Calculated properties

Crystal	Symmetry	Case	Functional	Remark	Result
intermetallic PmAu4Zn2	I4/mmm, tetragonal	pair: Au Zn	PET-OMat, in a cluster expansion on structures that the potential relaxed and DFT didn't	or higher	temperature of full disorder by a learned potential's cluster expansion 4000 K
SrLa2Ga2O7 (strontium lanthanum gallium oxide)	I4/mmm, tetragonal	-	r2SCANh	-	volume 12.7 Å³ per atom
ZrRh6Si4 (zirconium rhodium silicide)	P-6m2, hexagonal	-	r2SCAN meta-GGA	-	bulk modulus 236 GPa
CuZr4S8 (copper zirconium sulfide)	F-43m, cubic	-	DFT (PBE)	-	formation energy -1.45 eV per atom
ScPt2Sn2	P21/m	-	r2SCAN meta-GGA	-	volume 20.6 Å³ per atom
PtInGa	P4/nmm	-	r2SCAN meta-GGA	-	volume 19.6 Å³ per atom
Sr2PtH6 (strontium platinum hydride)	Cmce, orthorhombic	-	DFT (PBEsol)	-	density 6.02 g/cm³
Cs2TiBr6 (cesium titanium bromide)	Fm-3m, cubic	-	r2SCAN+rVV10	-	volume 33.3 Å³ per atom
zircon-type BNbO4	-	-	an optimally tuned hybrid (PBE-based, with a spin-orbit correction)	-	calculated excess of the least direct gap over the band gap, by the optimally tuned hybrid 0.04 eV
LaGaAl	P-6m2	-	DFT (PBEsol)	-	density 5.49 g/cm³; states at Fermi level 0.56 per eV per atom
HMnNaS	Cc, monoclinic	-	r2SCAN+rVV10	-	density 2.76 g/cm³; cohesive energy 3.20 eV/atom
V2MnSi6 (vanadium manganese silicide)	C222, orthorhombic	-	r2SCAN meta-GGA	-	volume 12.1 Å³ per atom
O6Rb2SnTe	P-31c, trigonal	-	r2SCAN+rVV10	-	formation energy -1.69 eV per atom
Li2FeTeO6	P1	-	r2SCAN+U	-	density 4.75 g/cm³
Mn5O6 (manganese oxide)	C2/m, monoclinic	-	r2SCAN meta-GGA	-	density 5.00 g/cm³; energy above competing phases 49 meV/atom; cohesive energy 4.99 eV/atom
AsCoO4	P2/c, monoclinic	no spin	r2SCAN+U	-	bulk modulus 255 GPa
Co2IO6	R3, rhombohedral	-	r2SCAN meta-GGA	-	density 5.74 g/cm³; energy above competing phases 73 meV/atom; cohesive energy 3.84 eV/atom
Al3CrO6	R32	-	r2SCAN+U	-	shear modulus 151.3 GPa; Young's modulus 378 GPa
EuH4N2	I4_1/amd, tetragonal	-	r2SCAN meta-GGA	-	net magnetic moment 0.99 μB per atom
BaNiF5	P4/mmm	-	r2SCAN+U	-	volume 15.3 Å³ per atom
PrFe2B6 (praseodymium iron boride)	Pmma, orthorhombic	-	DFT (PBE)	-	shear modulus 163 GPa; Young's modulus 386 GPa
ZnMn4S5 (zinc manganese sulfide)	I-4m2, tetragonal	-	r2SCAN+rVV10	-	largest atomic moment 4.09 μB; magnetisation 0.00 T; lead of parallel spins over the best other order -194 meV per magnetic atom
intermetallic HfTaFe4	F-43m, cubic	-	r2SCAN meta-GGA	-	net magnetic moment 1.24 μB per atom
Hf2GeO6	P321	-	HSE06 hybrid DFT	-	calculated band gap 5.38 eV